First-principles data

When Si at the bcc Mo Σ5 (210)[001] symmetric tilt GB (solute coverage of one atom per 0.89 nm²) is calculated with r2SCAN (remark: only its sign was checked against measurements), the Rice-Wang change in the work of separation per solute atom (negative if embrittling) (solute left where the cleavage finds it) is -0.32 eV and the change in the work of separation per area (solute left where the cleavage finds it) is -0.06 J/m².

When Sn substituting for Ti at the (011) twin boundary in C54 TiSi2 (one solute atom per 1.13 nm², with a the shortest axis and c the longest) is calculated with RPBE (remark: not checked against measurements; the fracture surfaces are metastable), the Rice-Wang change in the work of separation per solute atom (negative if embrittling) (solute left where the cleavage finds it) is -3.00 eV.

When Cu(O) Σ11 (113)/[1-10] symmetric tilt grain boundary, fcc Cu host with O at the boundary (solute coverage of one atom per 0.85 nm²) is calculated with r2SCAN (remark: only its sign was checked against measurements), the Rice-Wang change in the work of separation per solute atom (negative if embrittling) (solute at its most stable site on either fracture surface) is -1.25 eV and the change in the work of separation per area (solute at its most stable site on either fracture surface) is -0.24 J/m².

When interstitial N at the metastable form of the Σ5 (310)[001] symmetric tilt grain boundary in θ-CuAl2 (solute coverage of one atom per 0.91 nm²) is calculated with PBEsol (remark: not checked against measurements; a lower structure may exist), the Rice-Wang change in the work of separation per solute atom (negative if embrittling) (solute left where the cleavage finds it) is 0.72 eV.

When fluorine at the Σ3 (112)[1-10] symmetric tilt grain boundary in fcc aluminum (solute coverage of one atom per 0.78 nm²) is calculated with RPBE (remark: only its sign in r2SCAN was checked against measurements), the Rice-Wang change in the work of separation per solute atom (negative if embrittling) (solute at its most stable site on either fracture surface) is -1.44 eV.

We ran PBEsol on NiSi (MnP-type), (111) twin boundary, Cl on Ni site (solute coverage of one atom per 1.14 nm²) (remark: not checked against measurements; the cut leaves faces that lie above the crystal's plain ones) and found that its Rice-Wang change in the work of separation per solute atom (negative if embrittling) (solute at its most stable site on either fracture surface) is -5.00 eV.

We ran RPBE on the Mg_Si substitutional defect at the Σ11 (113) symmetric [1-10]-tilt grain boundary in fluorite CoSi2 (solute coverage of one atom per 0.94 nm²) (remark: not checked against measurements; the fracture surfaces are metastable) and found that its Rice-Wang change in the work of separation per solute atom (negative if embrittling) (solute at its most stable site on either fracture surface) is -1.09 eV.

When interstitial H at the coincidence interface of RuAl(110) with N-terminated TiN(111) (one solute atom per 1.64 nm², matched at 13:21 surface cells, rotated by 11.3°, TiN strained by 1.7% and -1.2%) is calculated with r2SCAN (remark: this method missed its lab check; an idealized interface, with no sites tried inside the TiN; the host has moments that may be an artifact), the Rice-Wang change in the work of separation per solute atom (negative if embrittling) (solute on the TiN fracture surface) is -1.43 eV and the change in the work of separation per area (solute on the TiN fracture surface) is -0.14 J/m².

We ran RPBE on C at the coincidence-site interface formed by Ru(0001) and WC-structure TaN(0001) with N termination (1 solute per 1.01 nm², 16:13 surface unit cell match, twist angle 13.9°, TaN strain 2.2% and 2.2%) (remark: the same calculation in r2SCAN missed its lab check; an idealized interface, with no sites tried inside the TaN; the fracture surfaces are metastable) and found that its Rice-Wang change in the work of separation per solute atom (negative if embrittling) (solute on the TaN fracture surface) is 0.43 eV.

We ran RPBE on interstitial B at the metastable form of the coincidence interface of tetragonal MoSi2(110) with O-terminated α-quartz SiO2(0001) (1 solute per 1.59 nm², 9:7 surface unit cell match, twist angle 19°, SiO2 strain 4.4% and 4%) (remark: the same calculation in r2SCAN missed its lab check; an idealized interface, with no sites tried inside the SiO2; the partner has distorted; the clean interface may be only metastable; the conductor would break within itself first; the fracture surfaces are metastable; the bare oxygen-rich face may have a lower form) and found that its Rice-Wang change in the work of separation per solute atom (negative if embrittling) (solute on the MoSi2 fracture surface) is -0.39 eV.

We ran rev-vdW-DF2 on interstitial H at the coincidence interface of Al-terminated θ-CuAl2(001) with two sheets of graphene (interfacial area of 1.08 nm² per solute, 3:20 surface-cell matching, rotated 15°, strains of 3.5% and -0.4% applied to the graphene) (remark: the same calculation in r2SCAN missed its lab check; an idealized interface, with no sites tried inside the graphene) and found that its Rice-Wang change in the work of separation per solute atom (negative if embrittling) (solute on the CuAl2 fracture surface) is 0.03 eV.

When the Mo atom at the [1-100]-axis symmetric tilt grain boundary on the (11-22) plane of hcp Ru (solute coverage of one atom per 0.95 nm²) is calculated with r2SCAN (remark: only its sign was checked against measurements; the host has moments that may be an artifact), the Rice-Wang change in the work of separation per solute atom (negative if embrittling) (solute at its most stable site on either fracture surface) is -0.12 eV and the change in the work of separation per area (solute at its most stable site on either fracture surface) is -0.02 J/m².

We ran r2SCAN on interstitial H at the Σ3 (111)[1-10] symmetric tilt grain boundary in NiAl with the CsCl structure (solute coverage of one atom per 0.57 nm²) (remark: not checked against measurements) and found that its Rice-Wang change in the work of separation per solute atom (negative if embrittling) (solute at its most stable site on either fracture surface) is -0.56 eV, its change in the work of separation per area (solute at its most stable site on either fracture surface) is -0.16 J/m² and its free-surface segregation energy from an interstitial site in bulk NiAl (negative if bound) (solute at its most stable site on either fracture surface) is -1.22 eV.

We ran RPBE on P-for-W substitution at the (211) twin boundary in C11b WSi2 (solute coverage of one atom per 0.85 nm²) (remark: not checked against measurements) and found that its Rice-Wang change in the work of separation per solute atom (negative if embrittling) (solute at its most stable site on either fracture surface) is -2.32 eV.

When O at the coincidence interface of Ir(111) with Ti-terminated TiN(111) (one solute atom per 1.02 nm², matched at 16:13 surface cells, rotated by 13.9°, TiN strained by 0.8% and 0.8%) is calculated with RPBE (remark: the same calculation in r2SCAN missed its lab check; an idealized interface, with no sites tried inside the TiN; the conductor would break within itself first), the Rice-Wang change in the work of separation per solute atom (negative if embrittling) (solute on the Ir fracture surface) is -0.80 eV.

We ran r2SCAN on Re at the Mo/TaN coincidence phase boundary, (110) plane of Mo against the Ta-terminated (0001) plane of WC-type TaN (1 solute per 1.05 nm², 15:14 surface unit cell match, twist angle 0.4°, TaN strain 1.4% and -0.7%) (remark: this method missed its lab check; an idealized interface, with no sites tried inside the TaN; the host has moments that may be an artifact) and found that its Rice-Wang change in the work of separation per solute atom (negative if embrittling) (solute on the TaN fracture surface) is 0.95 eV and its change in the work of separation per area (solute on the TaN fracture surface) is 0.14 J/m².

We ran PBEsol on Cl replacing Al at the coincidence heterointerface of NiAl(110) and the Ta-terminated (0001) face of WC-prototype TaN (1 solute per 1.51 nm², 13:20 surface unit cell match, twist angle 16.1°, TaN strain 1.5% and -0.6%) (remark: the same calculation in r2SCAN missed its lab check; an idealized interface, with no sites tried inside the TaN; the conductor would break within itself first) and found that its Rice-Wang change in the work of separation per solute atom (negative if embrittling) (solute on the NiAl fracture surface) is -1.72 eV.

We ran r2SCAN on B substituting for Si at the coincidence interface of C54 TiSi2(001) with Ta-terminated WC-type TaN(0001) (area per solute 1.38 nm², commensurate at 7:19 surface cells, twist angle of 4.2°, in-plane strains of -1.2% and -1.8% in TaN, lattice axes labelled a < b < c) (remark: this method missed its lab check; an idealized interface, with no sites tried inside the TaN; the host has moments that may be an artifact; the conductor would break within itself first) and found that its Rice-Wang change in the work of separation per solute atom (negative if embrittling) (solute on the TiSi2 fracture surface) is -0.71 eV and its change in the work of separation per area (solute on the TiSi2 fracture surface) is -0.08 J/m².

When chlorine on W sites in the tetragonal WSi2(110) / Ti-terminated TiN(111) coincidence interface (1 solute per 0.71 nm², 4:9 surface unit cell match, twist angle 0.2°, TiN strain 1.2% and 0.4%) is calculated with r2SCAN (remark: this method missed its lab check; an idealized interface, with no sites tried inside the TiN; the conductor would break within itself first), the Rice-Wang change in the work of separation per solute atom (negative if embrittling) (solute on the WSi2 fracture surface) is -3.52 eV and the change in the work of separation per area (solute on the WSi2 fracture surface) is -0.80 J/m².

We ran RPBE on Mn at the coincidence interface of Mo(110) with β-Si3N4(0001) (one solute atom per 1.05 nm², matched at 15:2 surface cells, rotated by 19.5°, Si3N4 strained by 3.6% and 1.5%) (remark: the same calculation in r2SCAN missed its lab check; an idealized interface, with no sites tried inside the Si3N4; the fracture surfaces are metastable) and found that its Rice-Wang change in the work of separation per solute atom (negative if embrittling) (solute on the Mo fracture surface) is 0.16 eV.

We ran PBEsol on Cl substituting for Ru at the Σ5 (210)[001] symmetric tilt grain boundary in RuAl with the CsCl structure (solute coverage of one atom per 1.19 nm²) (remark: not checked against measurements) and found that its Rice-Wang change in the work of separation per solute atom (negative if embrittling) (solute at its most stable site on either fracture surface) is -2.95 eV.

We ran PBEsol on S substituting for Sc at the coincidence interface of Al3Sc(111) with Si-terminated 3C-SiC(111) (1 solute per 1.16 nm², 4:13 surface unit cell match, twist angle 13.9°, SiC strain 4.1% and 4.1%) (remark: the same calculation in r2SCAN missed its lab check; an idealized interface, with no sites tried inside the SiC; the conductor would break within itself first) and found that its Rice-Wang change in the work of separation per solute atom (negative if embrittling) (solute on the Al3Sc fracture surface) is 0.51 eV.

When interstitial F at the Σ11 (113)[1-10] symmetric tilt grain boundary in fluorite NiSi2 (solute coverage of one atom per 0.72 nm²) is calculated with RPBE (remark: not checked against measurements), the Rice-Wang change in the work of separation per solute atom (negative if embrittling) (solute left where the cleavage finds it) is -1.15 eV.

When Cl at the coincidence interface of Cu(111) with bcc Ta(110) (one solute atom per 0.78 nm², matched at 14:10 surface cells, rotated by 10.2°, Ta strained by 3.1% and -2.7%) is calculated with r2SCAN (remark: this method missed its lab check; an idealized interface, with no sites tried inside the Ta; the conductor would break within itself first), the Rice-Wang change in the work of separation per solute atom (negative if embrittling) (solute on the Ta fracture surface) is -4.14 eV and the change in the work of separation per area (solute on the Ta fracture surface) is -0.86 J/m².